r2SCAN+rVV10 run on clean Ru(0001), band of the in-plane vibration of H bonded to three Ru (the lower in wavenumber of 2 such; one mode per cell) at the reacting site before the step NMe2* + H* → HNMe2 (earlier: HNMe2 dissociates at a bond to H), slab model with a cell area of 1.0 nm² (remark: not checked against measurements) finished: out-of-plane IR intensity per cell = 0.0 km/mol